Compound & Symmetry & Case & Theory & Mean atomic volume [Å^3/atom] \\
\hline
Nb$_{2}$Ta$_{3}$TiC$_{3}$ & Cm, No. 8 & under biaxial strain of +2% in the (001) plane & DFT-PBEsol & 13.8 \\